{"formula": "isolated copper adatom on the (111) surface of platinum subjected to 1.5% tensile biaxial strain", "xc": "PBEsol", "remark": "not checked against measurements", "ΔE_hop, easy direction [eV]": 0.202}
{"formula": "single manganese adatom on copper (110) subjected to 1.5% in-plane biaxial compression", "xc": "RPBE", "remark": "not checked against measurements", "ΔE_hop, easy direction [eV]": 0.147, "activation energy for surface diffusion by hopping, second-lowest-barrier direction [eV]": 0.955, "activation barrier for atomic exchange between the adatom and the surface layer [eV]": 0.154}
{"formula": "isolated W adatom on W(110) with 0.25 ML of Cr substituted into the surface layer", "xc": "PBEsol", "remark": "not checked against measurements; the added element's arrangement is assumed", "ΔE_hop, easy direction [eV]": 1.559}
{"formula": "Si adatom on Rh(111)", "xc": "r²SCAN+rVV10", "remark": "this method missed its lab check on barriers; the slab's magnetism may be an artefact", "ΔE_hop, easy direction [eV]": 0.341}
{"formula": "a single Mn adatom on TiN(111), with a full layer of NH in the places of the next N", "xc": "r²SCAN+rVV10", "remark": "this method missed its lab check on barriers; functionals disagree on its spin; an idealized termination", "ΔE_hop, easy direction [eV]": 0.568}
{"formula": "a single Au adatom on Nb(100)", "xc": "r²SCAN+rVV10", "remark": "this method missed its lab check on barriers", "ΔE_hop, easy direction [eV]": 0.636, "activation barrier for atomic exchange between the adatom and the surface layer [eV]": 1.177}